Calculated properties

We ran r2SCAN on YScInN₃ (space group Imm2, #44) (remark: doubtful) and found that its directionally averaged hole effective mass (harmonic mean) is 0.625 m₀. We ran r2SCAN on BeZn₂S₃ (space group P3m1, #156) and found that its directionally averaged hole effective mass (harmonic mean) is 0.463 m₀. We ran PBEsol on Fr₂AgBiBr₃Cl₃ (space group Fmm2, #42) and found that its directionally averaged hole effective mass (harmonic mean) is 0.353 m₀ and its frequency of the highest optical mode at Γ in the computed cell is 236.1 1/cm. When InAlSSe (space group Pm, #6) is calculated with PBEsol+D3(BJ), the directionally averaged hole effective mass (harmonic mean) is 0.447 m₀. We ran HSE06+D3(BJ) on ScFClI (space group R3m) (remark: doubtful) and found that its directionally averaged hole effective mass (harmonic mean) is 0.525 m₀. We ran LDA on Ge₄S₅O₃ (space group P1, #1) (remark: doubtful) and found that its directionally averaged hole effective mass (harmonic mean) is 0.876 m₀. We ran LDA on Be5MgS4Te2 (space group P3m1) and found that its directionally averaged hole effective mass (harmonic mean) is 0.356 m₀. We ran rVV10 on Na₂ZrCl₆ (space group R3̄, #148) and found that its directionally averaged hole effective mass (harmonic mean) is 1.094 m₀, its isotropic shear modulus μ (Hill approximation) is 8.85 GPa, its modulus of elasticity (Hill average) is 22.43 GPa, its C11 is 36.40 GPa and its C12 is 13.02 GPa. We ran rVV10 on ZrSeS₄ (space group P2/m, #10) (remark: doubtful) and found that its directionally averaged hole effective mass (harmonic mean) is 0.812 m₀. We ran OFR2 on Ba₂H₂O₂ClBr (space group P3m1, #156) (remark: doubtful) and found that its directionally averaged hole effective mass (harmonic mean) is 3.857 m₀. When Pb2CdSSe2 (space group P-3m1) is calculated with r²SCAN+rVV10, the directionally averaged hole effective mass (harmonic mean) is 0.367 m₀. We ran rVV10 on InSbS₄ (space group C2/m, #12) (remark: doubtful) and found that its directionally averaged hole effective mass (harmonic mean) is 0.857 m₀. When Ag₃NbSe₄ (space group P4̄3m, #215) is calculated with rMS-RPBEl, the directionally averaged hole effective mass (harmonic mean) is 0.667 m₀. We ran PBEsol on K₄BeBi₂ (space group R3̄m, #166) (remark: doubtful) and found that its directionally averaged hole effective mass (harmonic mean) is 1.463 m₀. We ran r2SCAN on Mg₃Cd₂HgS₆ (space group P3m1, #156) and found that its directionally averaged hole effective mass (harmonic mean) is 0.510 m₀. When Ca2S5O (space group C2) is calculated with r2SCAN, the directionally averaged hole effective mass (harmonic mean) is 0.738 m₀ and the frequency of the highest optical mode at Γ in the computed cell is 662.7 1/cm. When AuBiO₄ (space group I4̄, #82) is calculated with mBJ (remark: doubtful), the directionally averaged hole effective mass (harmonic mean) is 2.591 m₀. We ran mTASK on Sr2CaMgZn2N4 (space group Amm2) and found that its directionally averaged hole effective mass (harmonic mean) is 0.798 m₀. When Y3Sc2GaN6 (space group P3m1) is calculated with AM05 (remark: doubtful: the gap is so narrow that the bands may be inverted), the directionally averaged hole effective mass (harmonic mean) is 0.558 m₀. We ran r2SCAN on Rb₅CuSbAs (space group R3m, #160) and found that its directionally averaged hole effective mass (harmonic mean) is 1.302 m₀. When Pb₃Sn₂ZnTe₆ (space group C2/m, #12) is calculated with r2SCAN (remark: doubtful), the directionally averaged hole effective mass (harmonic mean) is 0.108 m₀. We ran HLE17 on B₃NP₂ (space group Imm2, #44) and found that its directionally averaged hole effective mass (harmonic mean) is 0.339 m₀. When ScAsO₄ (space group P2₁/c, #14) is calculated with LDA, the directionally averaged hole effective mass (harmonic mean) is 2.001 m₀. When NaInS₂ (space group P3̄m1, #164) is calculated with LDA, the directionally averaged hole effective mass (harmonic mean) is 0.677 m₀.